Computed values

ScNbCo2Sb2 in Pmn2_1, (100) surface, 10.5 Å thin film; SOGGA (remark: doubtful: it includes the strain energy of another functional's geometry); E_surf: 2.0 J/m²
WNi2 in P6/mmm, (10-10) surface, 10.5 Å thin film; LDA (remark: doubtful: it includes the strain energy of another functional's geometry); E_surf: 3.3 J/m²
CaPtSn in P-62m, (10-10) surface, 6.4 Å thin film; r2SCAN+SOC (remark: doubtful: it includes the strain energy of another functional's geometry); E_surf: 1.0 J/m²
MgHg2SSe2 in Cmc2_1, (010) surface, 10.9 Å thin film; HSE12 (remark: doubtful: it includes the strain energy of another functional's geometry); E_surf: 0.3 J/m²
Zr2Si in I4/mmm, (100) surface, 3.9 Å film; r2SCAN+rVV10; E_surf: 2.1 J/m²
In3Se in R-3m, (10-10) surface, 5.7 Å thin film; r²SCAN; E_surf: 0.4 J/m²
Ba4Bi2S in C2/m, (110) surface, 8.9 Å thin film; WC; E_surf: 0.4 J/m²
PbSn2Te3 in Immm, (010) surface, 12.7 Å film; PBEsol; E_surf: 0.2 J/m²
Sc5RuAl4 in P4/mmm, (110) surface, 4.7 Å film; PBEsol; E_surf: 1.6 J/m²
α-UO3 in P-3m1, (10-10) surface, 9.8 Å thin film; SevenNet-0 (machine-learned potential); E_surf: 0.5 J/m²
Sr2N2F in C2/c, (010) surface, 8.4 Å thin film; SG4 (remark: doubtful: it includes the strain energy of another functional's geometry); E_surf: 0.8 J/m²
CoNi3 in R-3m, (11-20) surface, 4.9 Å thin film; r²SCAN; E_surf: 2.6 J/m²